compound  case  functional  remark  ΔE$_B$(Ga 2p) with respect to the pristine-film Ga average [eV]
a-InGaZnO$_4$ (low density, 5.53 g/cc)  Ga atom (neighbours O at 1.76, 1.82 and 1.94 Å; H at 1.72 Å; nearest metal Zn at 3.03 Å; 1.72 Å from the defect) at an O vacancy holding one H (charge +1; as H on metal; the missing O was bonded to 1 In and 2 Ga; nearest metals Ga at 1.8 Å, Ga at 1.8 Å, In at 2.2 Å, Zn at 3.4 Å and In at 3.4 Å)  HSE06 ΔSCF on r2SCAN geometries  not checked against measurements; a learned potential made the glass; without the cell's charged background, about 0.2 eV higher per unit of positive charge  0.74